Crystal & Symmetry & Functional & Colour CIELAB (L*) & Colour CIELAB (a*) & Colour CIELAB (b*) & Colour CIELAB (C*) \\
\hline
TiPdAg & I4mm & r2SCAN & 74 & 3 & 2 & 3 \\
tetragonal AsCaSn & P4/nmm & r2SCAN+rVV10 & 71 & 1 & 6 & 6 \\
cubic Gd₃InN & Pm3̄m & r2SCAN & 78 & -6 & 6 & 8 \\
tetragonal GaNbRu₂ & P4/mmm & r2SCAN & 80 & -2 & 1 & 2 \\
tetragonal FePd₂Pt & P4/mmm & r2SCAN & 86 & 0.00 & 1 & 1 \\
Sc2RuIrGa4 & Amm2 & r2SCAN & 77 & 0.00 & 4 & 4 \\
orthorhombic C₂ReY₂ & Pnma & r2SCAN & 70 & 2 & -2 & 3 \\
ScRhAs & Pnma & r2SCAN & 73 & 1 & -3 & 3 \\
trigonal AsO₆PtSr & P312 & r2SCAN & 38 & 2 & -7 & 8 \\
rhombohedral LiTl₄Y₃ & R3̄m & r2SCAN & 83 & -1 & 2 & 2 \\
orthorhombic Ni₃RhY₄ & Pmm2 & r2SCAN & 80 & 1 & 2 & 2 \\
orthorhombic Br₃C₂La₃ & C222₁ & r2SCAN+rVV10 & 63 & -4 & 14 & 14 \\
SrPt2GaSn & P21/m & r2SCAN & 83 & 0.00 & 10 & 10 \\
SnTaS3 & Pnma & r2SCAN+rVV10 & 66 & 3 & 10 & 10 \\
tetragonal InMnPt₂ & I4/mmm & r2SCAN & 77 & 2 & 3 & 4 \\
ZrRhPdPt & Pmmm & r2SCAN & 81 & -1 & -2 & 2 \\
rhombohedral PdRhSe₃ & R3̄ & r2SCAN & 77 & 2 & -1 & 3 \\
rhombohedral Ag₅Mg₁₂Sr₂ & R3̄m & r2SCAN & 88 & 0.00 & 1 & 1 \\
Nb7Au & P4/mmm & r2SCAN & 84 & -1 & 7 & 8 \\
orthorhombic Cu₄Ge₂Si₂Y₃ & Immm & r2SCAN & 74 & 2 & -1 & 3 \\
rhombohedral Sc₄SnZn₃ & R3̄m & r2SCAN & 76 & 0.00 & 4 & 4 \\
cubic CoMnRuTa & F4̄3m & r2SCAN & 79 & 2 & -2 & 2 \\
tetragonal AlGaNi₂Rh₄ & P4/mmm & r2SCAN & 84 & 1 & 3 & 3 \\
orthorhombic CaGePt & Imm2 & r2SCAN & 81 & 0.00 & 15 & 15 \\